rev-vdW-DF2 gives Cu in place of one Al atom 2.9 Å below the Al-terminated NiAl(100) surface a height of Cu above the clean surface's top atoms of -2.82 Å, a displacement of Cu from the lattice site of 0.03 Å, a distance from Cu to the nearest Ni of 2.56 Å, a distance from Cu to the nearest Al of 2.66 Å, a Bader charge of Cu of -0.16 e and a largest displacement of a host atom of 0.17 Å.
rev-vdW-DF2 gives one Cu_N substitutional defect in the outermost atomic plane of the ε-TaN(101̄1) surface with N termination (Cu moves off-site on relaxation) (remark: metastable, as the impurity lies lower away from the site) a height of Cu above the clean surface's top atoms of 0.95 Å, a displacement of Cu from the lattice site of 0.98 Å, a distance from Cu to the nearest Ta of 2.58 Å, a distance from Cu to the nearest N of 3.00 Å, a Bader charge of Cu of -0.49 e and a largest displacement of a host atom of 0.08 Å.